{"compound": "clean W(110)", "system": "tetrakis(dimethylamido)hafnium adsorbed on a full inhibitor layer of butyl(dimethylamino)dimethylsilane (bound by SiMe2(nBu)(NMe2) → SiC8H20N* + ½ H2; 2.0 per nm²), 1.48 nm² supercell", "method": "rev-vdW-DF2//r²SCAN+rVV10", "remark": "not checked against measurements", "energy change on adsorption of the intact molecule (negative if bound) [eV]": -0.81}
{"compound": "amorphous Al2O3 with 7.2×10¹⁴ OH/cm²", "system": "tetrakis(dimethylamido)molybdenum adsorbed, 1.11 nm² supercell", "method": "rev-vdW-DF2//r²SCAN+rVV10", "remark": "not checked against measurements; a lower, reacted state exists; a structure isn't fully relaxed; one patch of a glass that a learned potential made; the slab has a lower form", "energy change on adsorption of the intact molecule (negative if bound) [eV]": -1.16}
{"compound": "amorphous SiO2 with 4.1×10¹⁴ OH/cm²", "system": "HfCl4 adsorbed on a full inhibitor layer of trimethoxy(phenyl)silane (bound by SiPh(OMe)3 + H* → SiC8H11O2* + CH4O; 2.1 per nm²), less one molecule per cell,, 1.45 nm² supercell", "method": "HSE06-D3(BJ)//r²SCAN+rVV10", "remark": "not checked against measurements; one patch of a glass that a learned potential made; the reference layer relaxed to a lower form; the slab has a lower form", "energy change on adsorption of the intact molecule (negative if bound) [eV]": -1.50}
{"compound": "amorphous Si3N4 film surface with NH2 and NH site densities of 4.3 and 4.3 nm⁻², respectively", "system": "MoO2Cl2 adsorbed on a full inhibitor layer of benzotriazole (bound by benzotriazole + NH2* → C6H4N3* + NH3; 3.4 per nm²), 1.16 nm² supercell", "method": "rev-vdW-DF2//r²SCAN+rVV10", "remark": "not checked against measurements; one patch of a glass that a learned potential made; the slab has a lower form", "energy change on adsorption of the intact molecule (negative if bound) [eV]": -0.58}
{"compound": "clean Ru(0001)", "system": "triethylaluminium adsorbed, 1.01 nm² supercell", "method": "r²SCAN+rVV10", "energy change on adsorption of the intact molecule (negative if bound) [eV]": -2.96}
{"compound": "amorphous HfO2 with 6.7 OH per nm²", "system": "2,2,6,6-tetramethyl-3,5-heptanedione (enol) adsorbed, 2.39 nm² cell", "method": "optB88-vdW//r²SCAN+rVV10", "remark": "not checked against measurements; one patch of a glass that a learned potential made", "energy change on adsorption of the intact molecule (negative if bound) [eV]": -1.72}
{"compound": "clean Cu(111)", "system": "RuO4 adsorbed on a full inhibitor layer of methanesulfonic acid (bound by MeSO3H → CH3SO3* + ½ H2; 5.4 per nm²), 1.48 nm² supercell", "method": "r²SCAN+rVV10", "remark": "not checked against measurements; the adsorbed precursor has a lower state, perhaps behind a barrier; the adsorbed precursor is ionized, so this holds only at about one per cell; the inhibitors move aside, over an unknown barrier; the reference layer relaxed to a lower form", "energy change on adsorption of the intact molecule (negative if bound) [eV]": -0.77}
{"compound": "bare TiN(100)", "system": "bis(tert-butylimido)bis(dimethylamido)molybdenum adsorbed, 1.78 nm² cell", "method": "r²SCAN+rVV10", "remark": "not checked against measurements", "energy change on adsorption of the intact molecule (negative if bound) [eV]": -4.38}